We ran DFT-r2SCAN on CdSSeTeZn$_2$ [I2$_1$2$_1$2$_1$, #24] and found that its atomic volume is 22.9 Å3/atom.
We ran DFT-HSE06 on Au$_5$Pt [Cmmm, #65] and found that its calculated VBM–CBM gap is 0.00 eV.
When ordered Cd$_{0.2}$Hg$_{0.6}$Zn$_{0.2}$Te [Imm2, #44] is calculated with DFT-HSE06, the atomic volume is 34.0 Å3/atom.
We ran DFT-PBEsol on the point defect Zn$_\text{In}$ (site 2 of 5) in In$_7$MgSr$_2$ [P$\bar{4}$m2, #115] (1/28 substitution) and found that its DOS within ~0.4 eV of E$_F$ is 0.296 states/eV per atom.
When CFe$_2$La$_2$Si$_2$ [C2/m, #12] is calculated with DFT-PBEsol, the bulk elastic modulus is 100 GPa.
When PtRh$_3$Ru$_8$ [C2, #5] (two solute atoms far from each other) is calculated with DFT-PBEsol, the DOS within ~0.4 eV of E$_F$ is 1.012 states/eV per atom and the E$_{int}$ of the pair (< 0 for attraction) is 0.111 eV.
We ran DFT-r2SCAN on Cr$_2$O$_3$ [Immm, #71] (remark: not the ground state) and found that its highest spin magnetic moment among all atomic sites is 2.881 μB. Experiment gives Cr2O3 (R-3c) an ordered moment of 2.8 μB (for Cr, 4.2 K).
We ran DFT-HSE06 on the point defect Sn$_\text{Bi}$ (site 1 of 3) in Bi$_4$O$_4$Se$_3$ [Amm2, #38] (doped with 12.5% tin) and found that its calculated occupied-unoccupied gap is 0.000 eV.
We ran DFT-PBEsol on Zn substituting for In in InSn [Pmmn] (12.5% Zn) and found that its average bond length at the dopant site (12 nearest neighbors) is 3.258 Å and its per-atom volume change ΔV/V$_0$ is -2.074 %.
We ran PET-OMAD-S (machine-learned potential) on an Al$_3$Y$_4$Zn(110) slab [P4/mmm, #123] (5.0 Å thick) and found that its surface formation energy is 1.07 J m⁻².
We ran vdW-DF-cx on an AlNiPdTi(110) slab [F$\bar{4}$3m, #216] (12.8 Å thick) (remark: doubtful: it includes the strain energy of another functional's geometry) and found that its surface formation energy is 2.07 J m⁻².
We ran DFT-r2SCAN on Ag2SiS3 [P21/c] and found that its lattice parameter a is 6.629 Å, its cell length b is 6.649 Å, its lattice constant c is 13.23 Å, its density is 4.390 g/cm^3, its mean nearest-neighbour (NN) spacing is 2.261 Å and its conventional unit cell angle β is 118.1 °. In experiments on it, the density is 4.3988 g/cm³ (monoclinic, calculated from X-ray cell).
We ran rVV10 on the (100) surface of Mg3ZnO4 [P4/nmm] (7.5 Å film) and found that its ionization potential (IP) is 4.55 eV.
We ran HSE12 on a BrF$_2$K$_3$(010) slab [Immm, #71] (13.1 Å thick) and found that its electron affinity χ is 0.85 eV.
When an Ag$_5$Cu$_4$(010) slab [Fmmm, #69] (8.1 Å thick) is calculated with DFT-HSE06, the DOS within ~0.2 eV of E$_F$ is 0.249 states/eV per atom.
When a LaScZn$_2$(110) slab [P4/mmm, #123] (4.9 Å thick) is calculated with r²SCAN+SOC, the E$_{vac}$ − E$_F$ is 3.21 eV.